First-principles data

MnTa2NbO8 (space group Imm2)
functional: DFT-r2SCAN
remark: not the ground state
net magnetization: 0.33 μB/atom

MgCdNF (space group P3m1), under an applied pressure of 1.5 GPa
functional: DFT-PBEsol
mean atomic volume: 15.0 Å3/atom

ZrPtS2Se2, atomically thin sheet, +1.5% in-plane biaxial strain
functional: GLLB-SC
hole eff. mass (directional harmonic avg.): 0.648 m_e

CuAg3Cl4 (space group P-43m)
functional: optB88-vdW
remark: without LO-TO splitting
maximum zone-center phonon frequency (no LO-TO splitting): 225 cm-1

Ag2CoP2O7 (space group C2/c)
functional: DFT-r2SCAN
net magnetization: 0.00 μB/atom

BiPTa2O4Te4 (space group Cm)
functional: DFT-PBEsol
remark: doubtful: the gap is so narrow that the bands may be inverted
hole eff. mass (directional harmonic avg.): 0.225 m_e

HfZrN2 (space group C2/m), +2.4% [100]/[010] shear strain
functional: DFT-PBEsol
average distance from each atom to its closest neighbor: 2.235 angstrom
minimum first-shell coordination distance d_min of Zr: 2.254 angstrom
longest center-to-vertex distance in the Zr coordination polyhedron: 2.311 angstrom

VReS2Te2 (space group P-6m2), in the MoReS2Te2 lattice
functional: r2SCAN+rVV10
net magnetization: 0.19 μB/atom

Mg6S3SeTe2 (space group P3m1)
functional: PET-OMAD-S (machine-learned potential)
mean atomic volume: 26.4 Å3/atom

AlB2As3 (space group Amm2)
functional: HSEsol
calculated electronic band gap: 1.17 eV

NiSn3P4 (space group I-42m)
functional: MACE-MPA-0 (machine-learned potential)
minimum optical phonon frequency ω_min at the Γ point (imaginary modes negative): 64.24 cm-1

Sr2HfZrO6 (space group Pmm2)
functional: LAK
remark: doubtful
hole eff. mass (directional harmonic avg.): 1.298 m_e